SnSi2Ge3 [I-4m2], +1% biaxial strain in the (001) plane / GFN1-xTB (tight binding) / lowest optical phonon at the zone centre (negative if imaginary): 47.80 cm⁻¹
InY3N4 [Pm-3m, No. 221], with the lattice vectors of Sc3InN4 / AM05 / theoretical smallest direct gap: 0.413 eV
Ru3Rh2Al5 [P4/mmm], +1% biaxial strain in the (100) plane / PBEsol (remark: doubtful: the k-mesh, or the interpolation on it, may be too coarse) / density of states at the Fermi level: 0.573 states/eV per atom
Zn5CdS6 [P3m1, No. 156], (0001) biaxial strain, ε = +1% / PBE / theoretical smallest direct gap: 1.533 eV
SrCsCl3 [Cmcm, No. 63] / SevenNet-l3i5+D3(BJ) (machine-learned potential) / volume: 33.9 Å³ per atom
vacancy-ordered double perovskite TiK2Cl6 / PBE / density: 2.240 g/cm³ / mean distance to the nearest neighbour: 2.622 Å / lattice constant a: 10.02 Å / mean distance from the K site to its 12 nearest neighbours: 3.544 Å [experimental value: density 2.4 g/cm³ (298 K), a = 9.78 Å (cubic)]
MnP-type PdSi [Pnma] / LAK (remark: doubtful: it includes the strain energy of another functional's geometry) / energy of formation: -0.29 eV per atom [experimental value: formation enthalpy -57.7 kJ/mol (298 K)]
Sb2WO6 [Aea2, No. 41] / LDA / lattice constant a: 5.290 Å / lattice constant b: 16.57 Å / lattice constant c: 5.368 Å / density: 7.389 g/cm³ / mean distance to the nearest neighbour: 1.925 Å / shortest distance from W to its first shell of neighbours: 1.800 Å [experimental value: Sb2WO6 (tungstibite, P21212): density 6.9 g/cm³ (single crystal)]
Ta2WMoC4 [Amm2] / PBEsol (remark: without LO-TO splitting) / top optical phonon: 707 cm⁻¹
Zn4Sn2SiGeN8 [P1], -1% biaxial strain in the (001) plane / PBE / volume: 12.3 Å³ per atom
Pt2Bi [P4/nmm], on the lattice of Pt2Sb / PBE / mean distance to the nearest neighbour: 2.748 Å / mean distance from the Bi site to its 9 nearest neighbours: 2.956 Å
CrMo2Zr3N6 [P3m1, No. 156] / HSE06 (remark: not the ground state) / net moment: 0.19 μB per atom
ordered Ag2S0.5Te0.5 [R-3m, No. 166] / PET-MAD-S 1.6 (machine-learned potential) / volume: 22.4 Å³ per atom
ordered Sn0.25Si0.75O2 [C2, No. 5], uniaxial strain ε = -1.5% along [010] / PBEsol / theoretical smallest direct gap: 3.501 eV
Al4InScN6 [Cm, No. 8] / PBEsol / mean electron mass: 0.31 electron masses
Ga3P2As [I-4m2], on the lattice of In3P2As / PBEsol / bulk modulus: 21 GPa
Sn2LaKO6 [P4/mmm, No. 123] / PBEsol / lowest optical phonon at the zone centre (negative if imaginary): 39.41 cm⁻¹
Cd2AsCl [P3m1, No. 156], under biaxial strain of -3.6% in the (0001) plane, other dimensions fixed / PBE / lowest optical phonon at the zone centre (negative if imaginary): 24.08 cm⁻¹
Tl3AsSe2S [Cm, No. 8], uniaxial strain ε = -0.8% along [001] / PBE0@PBE / theoretical smallest direct gap: 2.115 eV
Zn2SiO4 phase II / GLLB-SC / theoretical smallest direct gap: 5.115 eV [experimental value: Zn2SiO4 (willemite, R-3): band gap 5.4 eV]
rhombohedral AlBiO3 [R3c] / MACE-MPA-0 (machine-learned potential) / volume: 11.6 Å³ per atom
Ti2V2Si3Pd [Pmmm, No. 47], with the lattice vectors of Ti2V2Si3Ge / r2SCAN+rVV10 / density of states within about 0.2 eV of the Fermi level: 0.630 states/eV per atom
t-HfO2, uniaxial [001] strain of +2%, laterally clamped / HSE06@PBE / theoretical band gap: 6.46 eV [experimental value: unstrained HfO2 (phase not stated): band gap 5.8 eV (approximate value)]
SnCSi6 [R3m] / PBEsol / density: 3.335 g/cm³ / mean distance to the nearest neighbour: 2.158 Å / lattice constant a: 7.465 Å / lattice constant c: 9.261 Å / mean distance from the C site to its 4 nearest neighbours: 2.066 Å